Calculated properties

At the DLPNO-CCSD(T)/CBS//B3LYP-D4 plus ωB97M-V/SMD solvation level, the aqueous Si(OH)3-OPO(OH)2 + HF2⁻ reaction (Si–O cleavage, cluster model of phosphosilicate glass) (3 added explicit waters, c(etchant) = 1 mol/L, along the associative path) (remark: this method missed its lab check; the change with temperature is unreliable) shows a per-bond log10 TST rate (rate in s⁻¹) for 1 M etchant at T = 80 °C of 8.1.
At the r2SCAN-D4/SMD//B3LYP-D4 level, the aqueous cleavage of the Si-N bond of Si(OH)3-NHSi(OH)3 (a cluster model of silicon nitride) by acid hydrolysis with H3O⁺ (3 further explicit waters, etchant at 1 mol/L, associative path) (remark: this method missed its lab check; the change with temperature is unreliable; ωB97M-V's Si-N barriers are far below those from measured etch rates) shows a per-bond log10 TST rate (rate in s⁻¹) for 1 M etchant at T = 80 °C of 5.7 and a per-bond log10 TST rate (rate in s⁻¹) for 1 M etchant at T = 160 °C of 5.1.
At the PBE0-D3(BJ)/SMD//B3LYP-D4 level, Ge–O bond cleavage in GeF3-OGe(OH)3 (a cluster model of GeO2) by H2O2 in aqueous solution with the reagent's O–O bond left intact (3 added explicit waters, c(etchant) = 1 mol/L, along the associative path) (remark: this method missed its lab check; the change with temperature is unreliable) shows a per-bond log10 TST rate (rate in s⁻¹) for 1 M etchant at T = 80 °C of 7.2.
At the ωB97M-V/C-PCM//B3LYP-D4 level, Si–O bond cleavage in Si(OSiH3)2F-OSiH3 (a cluster model of SiO2) by aqueous F⁻ in the presence of NH4⁺ (3 extra explicit H2O, [preassociated etchant] = 1 M, associative mechanism) (remark: this method missed its lab check; the change with temperature is unreliable) shows a log10 k (Eyring, per bond, k in s⁻¹, 80 °C, 1 M preassociated etchant) of -0.7.
At the DLPNO-CCSD(T)/CBS//B3LYP-D4 plus ωB97M-V/SMD solvation level, acid hydrolysis of the Si–F bond in Si(OH)F2-F by aqueous H3O⁺ (3 added explicit waters, c(etchant) = 1 mol/L, along the associative path) (remark: this method missed its lab check; the change with temperature is unreliable; probably too high, as the hydronium must stay beside the bond) shows a per-bond log10 TST rate (rate in s⁻¹) for 1 M etchant at T = 80 °C of -2.3 and a per-bond log10 TST rate (rate in s⁻¹) for 1 M etchant at T = 160 °C of -1.4.
At the PBE0-D3(BJ)/SMD//B3LYP-D4 level, Si(OH)3–OSi(OH)3 + H2O (aqueous Si–O cleavage assisted by H2SO4, SiO2 cluster model) (3 extra explicit H2O, [preassociated etchant] = 1 M, associative mechanism) (remark: this method missed its lab check; the change with temperature is unreliable) shows a log10 k (Eyring, per bond, k in s⁻¹, 80 °C, 1 M preassociated etchant) of 0.3 and a log10 k (Eyring, per bond, k in s⁻¹, 160 °C, 1 M preassociated etchant) of 0.7.
At the ωB97M-V/C-PCM//B3LYP-D4 level, aqueous-phase scission of the silicon–nitrogen bond in Si(OH)3-N(CH3)2 (a molecular model for SiCN) by H3PO4 (3 added explicit waters, c(etchant) = 1 mol/L, along the associative path) (remark: this method missed its lab check; the change with temperature is unreliable; ωB97M-V's Si-N barriers are far below those from measured etch rates) shows a per-bond log10 TST rate (rate in s⁻¹) for 1 M etchant at T = 80 °C of 9.1 and a per-bond log10 TST rate (rate in s⁻¹) for 1 M etchant at T = 160 °C of 9.9.
According to ωB97M-V/C-PCM//B3LYP-D4, aqueous-phase Si–O bond scission by HF + H3O⁺ in the SiO2 model cluster Si(OH)F2-OSi(OH)3 (3 extra explicit H2O, [preassociated etchant] = 1 M, associative mechanism) (remark: this method missed its lab check; the change with temperature is unreliable) has a log10 k (Eyring, per bond, k in s⁻¹, 80 °C, 1 M preassociated etchant) of 4.3.
According to DLPNO-CCSD(T)/CBS//B3LYP-D4 plus ωB97M-V/SMD solvation, OH⁻-mediated Si–O bond scission in the SiO2 model cluster Si(OH)F2-OSiH3 in water (3 added explicit waters, c(etchant) = 1 mol/L, along the associative path) (remark: this method missed its lab check; the change with temperature is unreliable) has a per-bond log10 TST rate (rate in s⁻¹) for 1 M etchant at T = 80 °C of 3.1.
According to LC-ωPBE-D3(BJ)/SMD//B3LYP-D4, the breaking of the Si–Cl bond in SiH3-Cl by aqueous HF2⁻ (3 added explicit waters, c(etchant) = 1 mol/L, along the associative path) (remark: this method missed its lab check; the change with temperature is unreliable; rough, as its top isn't a saddle) has a per-bond log10 TST rate (rate in s⁻¹) for 1 M etchant at T = 80 °C of 8.0.
According to ωB97M-V/C-PCM//B3LYP-D4, hydrolytic Si–O bond cleavage in the aluminum silicate cluster Si(OH)3-OAl(OH)2(H2O) with aqueous H3O⁺ as the acid (3 added explicit waters, c(etchant) = 1 mol/L, along the associative path) (remark: this method missed its lab check; the change with temperature is unreliable; the metal has fewer neighbors than in many solids, so may react far more easily than its film; the metal may hold too few waters; forms with a further bridge, which can be much lower, were left out) has a per-bond log10 TST rate (rate in s⁻¹) for 1 M etchant at T = 80 °C of 0.9 and a per-bond log10 TST rate (rate in s⁻¹) for 1 M etchant at T = 160 °C of 1.7.
According to r2SCAN-D4/SMD//B3LYP-D4, the Si-Cl cleavage reaction between the OH⁻ anion and halogen-etched silicon in aqueous media (cluster model: Si(SiH3)3-Cl) (1 M etchant, +3 explicit H2O, direct reaction, no adduct formed) (remark: this method missed its lab check; the change with temperature is unreliable; rough, as its top isn't a saddle) has a per-bond log10 TST rate (rate in s⁻¹) for 1 M etchant at T = 80 °C of 5.1.
At the r2SCAN-D4/SMD//B3LYP-D4 level, Si–N bond cleavage by F⁻ in the silicon nitride cluster model Si(NH2)2F-NHSiH3 in aqueous solution (3 added explicit waters, c(etchant) = 1 mol/L, along the associative path) (remark: this method missed its lab check; the change with temperature is unreliable; ωB97M-V's Si-N barriers are far below those from measured etch rates) shows a per-bond log10 TST rate (rate in s⁻¹) for 1 M etchant at T = 80 °C of 1.1.
According to LC-ωPBE-D3(BJ)/SMD//B3LYP-D4, Si-H bond cleavage in Si(SiH3)3-H (Si cluster model) by aqueous HCl (with 3 extra waters treated explicitly, 1 mol L⁻¹ preassembled etchant, direct pathway involving no adduct) (remark: this method missed its lab check; the change with temperature is unreliable) has a log10 k (Eyring, per bond, k in s⁻¹, 80 °C, 1 M preassociated etchant) of -3.3.
According to ωB97M-V/C-PCM//B3LYP-D4, Si–N bond cleavage by aqueous HF2⁻ in the silicon nitride cluster model Si(NH2)3-NHSiF3 (3 added explicit waters, c(etchant) = 1 mol/L, along the associative path) (remark: this method missed its lab check; the change with temperature is unreliable; probably overstates the barrier, as another protonated group would leave first; ωB97M-V's Si-N barriers are far below those from measured etch rates) has a per-bond log10 TST rate (rate in s⁻¹) for 1 M etchant at T = 80 °C of 0.8.
At the PBE0-D3(BJ)/SMD//B3LYP-D4 level, the oxidation of the Ge–Ge bond in the germanium cluster model Ge(GeH3)2F–GeH3 by peracetic acid in aqueous solution (single-step oxidation in 1 M etchant, 3 extra water molecules treated explicitly) (remark: this method missed its lab check; the change with temperature is unreliable; ωB97M-V's barriers for Ge and SiGe are far above those from measured etch rates) shows a per-bond log10 TST rate (rate in s⁻¹) for 1 M etchant at T = 80 °C of -5.6.